DFT results

With rVV10, we obtain for C6H18Si2S (C2/c) an effective mass of electrons of 0.52 m0. Calculations on Au2Pb (Fd-3m) (-1% biaxial strain in the (001) plane) with PET-OMat-S (machine-learned potential) yield an E_strained − E_unstrained of 0.338 meV per atom and a mean biaxial stress (tension positive) of -0.242 GPa.